Computed values

| Formula | Space group | Theory | Average sound velocity v_m [km s⁻¹] | Fastest elastic wave speed in any crystal direction [km s⁻¹] | Minimum acoustic velocity v_min over all propagation directions [km s⁻¹] | Acoustic impedance Z (polycrystal) [MRayl] | Cahill minimum thermal conductivity κ_min at 300 K [W/m·K] |
|---|---|---|---|---|---|---|---|
| AlAs2KMg | P2/m | DFT-r2SCAN | 3.21 | 5.55 | 2.53 | 15.4 | 0.65 |
| InPSe2Zn2 | P3m1 | r2SCAN+rVV10 | 2.69 | 4.90 | 1.92 | 23.4 | 0.60 |
| Ag4CdP12 | P2_1/c | DFT-r2SCAN | 2.77 | 5.52 | 1.79 | 22.3 | 0.70 |
| Cs2PbZn | Cmcm | DFT-r2SCAN | 0.91 | 2.22 | 0.34 | 8.9 | 0.15 |
| CrWO4 | Cmmm | r2SCAN+U | 4.36 | 8.45 | 2.61 | 56.5 | 1.37 |
| Be4CdTe5 | P-4m2 | r2SCAN+rVV10 | 2.73 | 4.53 | 2.11 | 22.9 | 0.57 |
| Ni17O24 | P2/m | r2SCAN+U | 4.05 | 7.91 | 3.01 | 35.8 | 1.35 |
| Cs2N4ReSm | Pmn2_1 | DFT-r2SCAN | 2.05 | 4.11 | 1.33 | 22.7 | 0.50 |
| ordered K1.5Na1.5Bi | P-4m2 | r2SCAN+rVV10 | 1.86 | 3.11 | 1.36 | 11.4 | 0.34 |
| Ga2GeN4Zn | Pmn2_1 | DFT-r2SCAN | 4.69 | 8.02 | 3.86 | 45.3 | 1.36 |
| HfSiO4 | I41/amd | DFT-r2SCAN | 4.47 | 8.49 | 2.78 | 52.0 | 1.37 |
| Mg9HfV3O14 | Pm | r2SCAN+U | 5.21 | 8.53 | 4.15 | 37.1 | 1.53 |
| GaGeN3Zn | P2_1 | DFT-r2SCAN | 4.63 | 8.03 | 3.81 | 45.0 | 1.35 |
| KNbSe2 | P63/mmc | r2SCAN+rVV10 | 3.14 | 5.12 | 2.72 | 25.7 | 0.68 |
| Au7Ga3InO14Rh3 | P6_3 | DFT-r2SCAN | 2.47 | 6.27 | 1.61 | 50.5 | 0.86 |
| Ga2N4SnZn | P-42m | DFT-r2SCAN | 4.12 | 7.39 | 2.81 | 43.3 | 1.22 |